Calculated properties

At the r2SCAN molecular dynamics level, one impact of a neutral 5 eV F atom on clean (0001)-oriented ruthenium surface (launched straight down at a 0 K slab, toward a spot 0.1 Å from the highest Ru atom, on a line 0.10 Å from a top Ru and 1.48 Å from another Ru 2.0 Å below the top) (remark: one trajectory, not a mean) shows a greatest depth of the F (below the host's highest atom, negative above it) of -1.37 Å and a closest approach of the projectile to any Ru atom of 1.39 Å.